Simulation summary

PbSnPoSe (space group R3m, no. 160) by r2SCAN+rVV10 shifted to the HSE06 gap → refractive index for 589 nm light polarised normal to the c axis 5.65, refractive index for 589 nm light polarised parallel to the c-axis 6.13